compound  space group  system  theory  remark  result
CdLaYAl  F-43m  on the lattice of MgLaYAl  DFT (PBEsol)  -  DOS within ~0.2 eV of E_F 0.878 states/eV per atom; average Fermi velocity 2.738 10⁵ m/s
vacancy-ordered double perovskite Cs2HfBr6  Fm-3m  started as Fm-3m  r2SCAN+D3(BJ)  -  static k value 6.1
Rh2Ga2Ge  P-3m1  on the lattice of Co2Ga2Ge  SevenNet-0 (machine-learned potential)  -  lowest optical phonon frequency at Γ (imaginary shown as negative) 131.6 cm-1
LaPdCuZn  R3m  -  r2SCAN+D3(BJ)-ATM+SOC  -  formation energy per atom -0.49 eV per atom
Al₇CuLa₂  P4mm  -  HISS  doubtful: the average over energy may be far from the value at the Fermi level itself, and can even change the other way  DOS within ~0.2 eV of E_F 0.294 states/eV per atom
NbTaO₂I₄  Cm  -  MACE-MPA-0+D3(BJ) (machine-learned potential)  -  V/N 27.4 A^3/atom
Mo2Co5Pt  Amm2  -  PBEsol+DMFT  -  maximum dynamically screened moment of a d shell in the paramagnetic state 0.357 μ_B; instantaneous d-shell moment (maximum over sites) 1.782 μ_B; QP mass enhancement 1.589
LaZnSi3  I-4m2  -  DFT (PBEsol)  -  V/N 18.4 A^3/atom
CdZn7Te8  P3m1  -  hybrid DFT (HSE06)  -  computed E_g (direct) 1.915 eV
SnZn₂S₄  I-4  on the lattice of Zn2SnSe4  DFT (PBEsol)  -  lowest optical phonon frequency at Γ (imaginary shown as negative) 90.79 cm-1
LuC3O6H3  R3m  -  TM  -  V/N 9.1 A^3/atom
MgPd2Ag  Fm-3m  -  hybrid DFT (HSE06)  doubtful: it includes the strain energy of another functional's geometry  formation energy per atom -0.57 eV per atom
SnPbTeSe  P2₁/m  -  PET-OMat-S (machine-learned potential)  -  V/N 31.5 A^3/atom
Mg₆Si₂N  Fm-3m  -  PET-OMAD-S (machine-learned potential)  -  speed of sound (longitudinal, polycrystalline) 7.013 km s⁻¹; isotropic aggregate V_S 4.148 km s⁻¹; θ_D^el 534.7 K
PdKO₆Br  P312  -  r2SCAN+D3(BJ)-ATM  -  formation energy per atom -0.36 eV per atom
TiMoPtAl5  Pmm2  -  HISS  -  computed energy gap 0.00 eV
FeCs₂GeTe₄  I-42m  -  DFT (PBEsol)  -  bulk modulus B 18 GPa
Al₂C  P-3m1  -  DFT (r2SCAN)  -  DOS within ~0.2 eV of E_F 0.305 states/eV per atom
HgNiRhSc  F-43m  -  PET-OMat-S (machine-learned potential)  -  formation energy per atom -0.37 eV per atom
silver hexafluorotantalate  R-3m  -  DFT (PBEsol)  doubtful: the cell is unstable against strain in DFT  elastic constant C11 18.92 GPa; elastic constant C12 73.62 GPa; elastic constant C13 20.00 GPa; elastic constant C33 26.17 GPa; elastic constant C44 8.83 GPa
AgNiTi₄  Cmmm  on the lattice of Ti4PdAg  WC  -  DOS within ~0.2 eV of E_F 0.700 states/eV per atom
Ni₂ScSi₂  I4/mmm  -  DFT (PBEsol)  -  DOS within ~0.4 eV of E_F 0.659 states/eV per atom; Γ-point frequency of the computational cell's topmost phonon branch 489.4 cm-1
InNiRhSc  F-43m  -  HSEsol  -  DOS within ~0.2 eV of E_F 0.570 states/eV per atom; average Fermi velocity 5.327 10⁵ m/s
Pb₂Si₃  R-3m  -  DFT (r2SCAN)  -  formation energy per atom 0.36 eV per atom